{"formula": "cubic diamond (carbon)", "case": "substitutional B impurity, uncharged, spin moment 1 μ_B per defect, 1e20 defects per cm³", "xc": "HSE06 (partly with r²SCAN force constants) + T-matrix and Boltzmann transport", "remark": "the same calculation in r2SCAN missed its lab check; leaves out scattering by the defect's spin or reorientation; the change in the bonds probably reaches beyond the atoms calculated; rough, as its electronic state depends on the k-points; the force constants are rough", "phonon thermal conductivity at 200 K [W/m-K]": 2690, "phonon thermal conductivity at 400 K [W/m-K]": 1040, "phonon thermal conductivity at 600 K [W/m-K]": 742}
{"formula": "non-crystalline Al2O3 carrying 7.2 OH per nm² of surface", "case": "F atom (bonded to Al of the surface) of intact adsorbed SF4, at a coverage of 0.90/nm²", "xc": "r²SCAN ΔSCF on r²SCAN+rVV10 geometries", "remark": "its lab check passed, but had no case like this; one small patch, and a learned potential made the glass; the surface is metastable, as it has a lower form; partly dissociated, with a bond stretched by over 18%; at best metastable, as a reacted form is lower", "F 1s BE (vs. E_vac of the adsorbate-free surface, one-point calibration to experiment) [eV]": 690.64}
{"formula": "monoclinic RbTe6", "sg": "C2/c, #15", "case": "geometry optimized at the r²SCAN level, axis convention b < a < c", "xc": "HSE06 + Boltzmann transport with a constant mean free path", "remark": "not checked against measurements; without dispersion, so weakly bound layers or chains may lie too far apart", "Δρ_⊥/ρ_0 (orbital, averaged over three axes, Bλ = 100 T·nm) [%]": 2.2, "Δρ_⊥/ρ_0 (orbital, averaged over three axes, Bλ = 1000 T·nm) [%]": 110, "orbital Δρ/ρ (B ∥ I, three-axis average, Bℓ = 100 T nm) [%]": 1.3, "orbital Δρ/ρ (B ∥ I, three-axis average, Bℓ = 1000 T nm) [%]": 47}
{"formula": "atomic O adsorbed on α-cristobalite SiO2(101) with 4.9 F per nm²", "case": "surface coverage 0.61 /nm²", "xc": "RPBE-D3//r²SCAN+rVV10", "remark": "not checked against measurements; a bond of the surface opens", "adsorption energy, negative when adsorption is favourable [eV]": -1.08, "E_ads (vs. ½ O2) [eV]": 1.81}
{"formula": "H-passivated Si(100)-2×1 with each dimer atom bonded to one H", "case": "reaction [C4H9O3P]H* + Ru(EtCp)2 → [C4H9O3P]Ru(EtCp)* + EtCpH (Ru(EtCp)2 = bis(ethylcyclopentadienyl)ruthenium) at a full inhibitor layer of butylphosphonic acid (bound by BuPO3H2 + H* → PC4H10O3* + H2; 5.1 per nm²), less one molecule per cell,, 1.18 nm² periodic slab, gas held at 10 Pa", "xc": "transition-state theory on rev-vdW-DF2//r²SCAN+rVV10", "remark": "not checked against measurements; a higher saddle may lie on the way; with estimated vibrations", "log₁₀ of the net reaction rate per surface site (s⁻¹) at 150 °C, side reactions ignored": -44.9, "log₁₀ of the net reaction rate per surface site (s⁻¹) at 250 °C, side reactions ignored": -37.0, "log₁₀ of the net reaction rate per surface site (s⁻¹) at 350 °C, side reactions ignored": -31.6}
{"formula": "wurtzite Al0.75Sc0.25N doped with Hf (6.25% of cation sites), charge-compensated by cation vacancies (2.08% of cation sites)", "case": "(0001) film, -3% epitaxial strain, one Al32Sc12Hf3N48 SQS supercell", "xc": "r²SCAN+rVV10", "average Born effective charge of N perpendicular to the c axis [e]": -2.74, "average Born effective charge of N, ∥ c [e]": -2.91}
{"formula": "amorphous oxide with a metal composition of In:Ga:Zn = 1:1:2", "case": "In atom (neighbours O at 2.11, 2.12, 2.13, 2.15 and 2.19 Å; nearest metal Zn at 2.89 Å; 3.03 Å from the defect) at an O vacancy holding two H (charge +1; as two H on metals; the missing O was bonded to 1 Ga and 2 Zn; nearest metals Ga at 1.9 Å, Zn at 2.0 Å, Zn at 2.2 Å, Zn at 3.2 Å and Ga at 3.3 Å)", "xc": "LAK on r²SCAN geometries", "remark": "a learned potential made the glass; the structure isn't a minimum in HSE06; the isotropic part lacks core polarization; this form is never the stable one in HSE06", "isotropic hyperfine constant A_iso of ¹¹⁵In [MHz]": -42.5, "principal ¹¹⁵In hyperfine coupling constant of least magnitude [MHz]": -40.8, "¹¹⁵In A-tensor principal value (middle by absolute value) [MHz]": -42.6, "largest-magnitude principal value of the ¹¹⁵In hyperfine tensor [MHz]": -44.1}
{"formula": "ZB Al0.67Sc0.33N containing 12.5% indium (cation basis)", "case": "zero pressure, one Al26Sc16In6N48 SQS", "xc": "r²SCAN+rVV10", "remark": "not checked against measurements", "a-axis lattice constant [Å]": 4.604}
{"formula": "AlH2(N(CH3)2) adsorbed on Al-terminated Al3Ti(110)", "xc": "rev-vdW-DF2", "remark": "some starts fell apart, so it may be short-lived", "maximum Al–H bond distance in the adsorbate [Å]": 1.83}
{"formula": "β-Si3N4(0001) with 6.0 NH2 and 6.0 NH per nm²", "case": "C atom (in CH3O3S, which has no bond to the surface; bonded to 3 H and S) of reacted MeSO3H (split into CH3O3S (with no bond to the surface) and H (on N)), coverage 0.67 per nm²", "xc": "r²SCAN ΔSCF on r²SCAN+rVV10 geometries", "remark": "its lab check passed, but had no case like this; other products may be lower", "C 1s BE (vs. E_vac of the adsorbate-free surface, one-point calibration to experiment) [eV]": 289.56}
{"formula": "InGaZnO4 in a low-density amorphous state at 5.53 g/cm³", "case": "O atom (neighbours Zn at 1.85 Å (which has 3 O), Ga at 1.91 Å (4 O), In at 2.21 Å (6 O), In at 2.41 Å (6 O); 2.69 Å from the defect) at interstitial H (charge 0; as H on metal; nearest metals Zn at 1.8 Å, Zn at 1.8 Å, Zn at 2.8 Å, Ga at 3.1 Å and Ga at 3.1 Å)", "xc": "r2SCAN", "remark": "a learned potential made the glass; the structure isn't a minimum in HSE06; this form is never the stable one in HSE06", "¹⁷O Fermi contact term [MHz]": -14.6, "oxygen-17 principal hyperfine parameter A of smallest magnitude [MHz]": -3.7, "intermediate-magnitude principal component of the oxygen-17 hyperfine interaction [MHz]": -3.8, "¹⁷O hyperfine tensor eigenvalue of greatest magnitude [MHz]": -36.4}
{"formula": "Hf0.5Zr0.5O2:Gd (Pca2₁, 6.25% cation-site substitution, 1.56% of O sites vacant for charge balance)", "case": "Hf15Zr15Gd2O63 SQS (one configuration), (111) film strained biaxially by 0%, collective polarization reversal with role reversal of polar and spacer layers", "xc": "LDA", "remark": "the same calculation in r2SCAN+rVV10 missed its lab check; real films switch at far lower fields", "intrinsic E_c from the steepest slope of the path (forward) [MV/cm]": 9.8, "E_c (intrinsic, max. path slope, backward) [MV/cm]": 6.8}
{"formula": "monoclinic Al7N8Sc", "sg": "Cm, #8", "case": "La-on-Sc substitution, chemically ordered alloy", "xc": "r²SCAN with HSE06 band edges + a polaron self-interaction correction", "remark": "less sure for a partly filled d or f shell; the host's gap may be too narrow", "(0/+1) defect level above the top of the valence band [eV]": 1.25, "(0/+1) defect level below the bottom of the conduction band [eV]": 4.10}
{"formula": "CHNCH on Si-terminated tetragonal MoSi2(112)", "xc": "optB88-vdW//rev-vdW-DF2", "remark": "the same calculation in rev-vdW-DF2 missed its lab check; the surface itself rearranges", "E_f [CH4(g)/NH3(g)/H2(g) reference] [eV]": 3.24}
{"formula": "gaseous Al(N(CH3)2)2F", "xc": "ωB97X-D3(BJ)", "molecular dipole moment [D]": 2.02}
{"formula": "gaseous ZrCl2(NEt2)", "case": "name: dichloro(diethylamido)zirconium", "xc": "ωB97M-V without VV10//ωB97X-D3(BJ)", "molecular dipole moment [D]": 4.12}
{"formula": "isolated Cu adatom on Cu(111) with in-surface Ge at a concentration of 1/4 ML", "xc": "r²SCAN+rVV10", "remark": "the added element's arrangement is assumed", "minimum adatom–Cu distance at the TS of the lowest-barrier hop [Å]": 2.28, "vertical distance above the clean surface's outermost atom at the saddle of the minimum-barrier hop [Å]": 1.59, "Bader partial charge at the lowest-barrier hop's transition state [e]": 0.06, "magnitude of the adatom's Hirshfeld spin moment at the transition state of the lowest-barrier hop [Bohr magnetons]": 0.00}
{"formula": "gas-phase reaction Al(CH3CH(CH2)CH3)2(CH2CHCH2) → Al(CH3CH(CH2)CH3)(CH2CHCH2)(CH3) + CH3CHCH2", "xc": "transition-state theory on ωB97M-V//PBE0-D3(BJ) with Lindemann falloff", "remark": "this method missed its lab check on main-group rates; a bond opens before this saddle, over an unknown barrier", "log10 of the upper-bound first-order rate constant (s⁻¹) at 300 °C under 100 Pa of N2": -0.8}
{"formula": "tetragonal (P4mm) BaTiO3(001) sandwiched between SrO-terminated SrRuO3(001) electrodes under short-circuit conditions", "case": "thickness 17 cation planes, terminated by TiO2, in-plane biaxial strain -3%, SrRuO3 in the cubic perovskite structure strained to match the ferroelectric, abrupt junctions, single-domain state", "xc": "r²SCAN+rVV10", "remark": "not checked against measurements", "lower principal misfit strain in the electrode fitted to the film (+ tensile, − compressive) [%]": -1.9, "algebraically larger principal strain of the electrode made commensurate with the film (compression negative) [%]": -1.9}
{"formula": "a regular Zn-O bond near the interface of amorphous HfO2 on amorphous InGaZnO4", "case": "0.4 Å into the amorphous HfO2 from interface 1, total charge 0, reaction: Zn-O + H2 → Zn-H + H-O", "xc": "HSE06 + transition-state theory with a kT/h prefactor", "remark": "one path at one site in one model; the products have a lower arrangement; not checked against measurements", "log10 k_−1 (k_−1 in s⁻¹, reverse step, ZPE-corrected) at 125 °C": 9.4, "log10 k_−1 (k_−1 in s⁻¹, reverse step, ZPE-corrected) at 400 °C": 11.1}
{"formula": "the gas-phase reaction Ru(MeCp)2 → Ru(MeCp) + MeCp", "xc": "rev-vdW-DF2//PBE0-D3(BJ)", "remark": "not checked against measurements", "ΔH_rxn at 298 K [kJ mol⁻¹]": 564.3}
{"formula": "the reaction RuOF* → RuO* + F* on Ru(0001)", "xc": "harmonic transition-state theory on r²SCAN+rVV10//rev-vdW-DF2", "remark": "the same calculation in rev-vdW-DF2 missed its lab check on barriers", "log10 of the rate constant of the forward reaction in s⁻¹ at 200 °C": 4.6, "log10 of the rate constant of the forward reaction in s⁻¹ at 300 °C": 6.0, "log10 of the rate constant of the forward reaction in s⁻¹ at 400 °C": 7.0, "log10 k_b (s⁻¹ per site, unit coverages) at 300 °C": 9.0}
{"formula": "rock-salt TiN", "sg": "Fm-3m", "case": "Ag on Ti's site", "xc": "RPBE", "remark": "not checked against measurements", "isotropic elastic dipole (positive for lattice expansion) [eV]": 11.0}
{"formula": "isolated system of one neutral sodium atom and one neutral iodine atom", "case": "lowest state found, E(AB) − E(A) − E(B)", "xc": "scalar-relativistic CCSD(T)", "remark": "not checked against measurements; less sure, as one determinant describes the pair poorly", "E_int at R = 0.45 Å [eV]": 1522.2}